HSE03+SOC run on Ta4CoSi (I422), +0.8% uniaxial strain along [110] finished: calculated energy gap = 0.0 eV
DFT-LDA run on Cd5MgS4Te2 (P3m1) finished: calculated energy gap = 0.0 eV
DFT (PBEsol) run on BaLaS2F (P4/nmm), +1% equibiaxial strain in (100), other strain components zero finished: calculated energy gap = 0.4 eV
HISS run on Al6P2AsSb3 (P3m1), (11-20)-plane biaxial strain: -1.5% finished: calculated energy gap = 1.0 eV
r2SCAN meta-GGA run on BeHgZn2Te4 (I-4) finished: calculated energy gap = 1.5 eV
HISS run on Na2HgBi (Cmcm), lattice fixed to that of Na2AuBi finished: calculated energy gap = 0.0 eV
r2SCAN meta-GGA run on Ca2Au3Si (Pmm2) finished: calculated energy gap = 0.0 eV
HSE06+D3 run on H4SnNCl3 (R3), under 1.5 GPa finished: calculated energy gap = 2.0 eV